Simulation summary

* KICl2 (space group C2/c), (001) surface, 13.0 Å film: sX-LDA calculated smallest direct gap 3.181 eV
* trigonal Hg2Zn2SeTe3 (space group P3m1, no. 156), (11-20) facet, 8.7 Å thick film: r²SCAN ⟨d_NN⟩ 2.614 angstrom, separation of the film's two opposite outermost atomic planes 7.549 angstrom, shortest interatomic distance 2.572 angstrom
* wurtzite MgSe (space group P63mc), Bi substituting for Se, 1 in 36: r²SCAN+rVV10 (remark: doubtful: it includes the strain energy of another functional's geometry) substitution energy 4.18 eV
* tetragonal LaCu3Ga4 (space group P4/mmm, no. 123), neutral missing copper atom (v_Cu) (5-fold site), periodic cell with 32 atoms: r²SCAN mean outward displacement of first-shell atoms from the defect site 0.016 angstrom, largest displacement of a host atom 0.266 angstrom
* tetragonal Co2ZnGe (space group P4/mmm, no. 123), (110) facet, 10.0 Å thick film: PBEsol density of electronic states g(E) within roughly 0.2 eV on either side of the Fermi level 0.744 states/eV per atom
* tetragonal MgGa2GeN4 (space group I-42m, no. 121), (100) facet, 9.2 Å thick film: HSE06 calculated smallest direct gap 0.947 eV
* Co8Si (space group I4/mmm), Zn substituting for Co (next to 11 Co and 1 Si), 1 in 24: PET-OMat-S (machine-learned potential) substitution energy 0.21 eV
* trigonal Sc9Ga3O2 (space group P-3m1, no. 164), neutral missing gallium atom (v_Ga) (site 2 of 2), 28 atoms per supercell, pure elements as reference: LDA (remark: doubtful: it includes the strain energy of another functional's geometry) formation energy 3.53 eV